Simulation summary

Hg4MgSeTe4 [I-4]
functional: SevenNet-l3i5 (machine-learned potential)
formation energy from the elements: -0.31 eV per atom

Co3Ag [P-6m2]
functional: PET-OMat-S (machine-learned potential)
formation energy from the elements: 0.25 eV per atom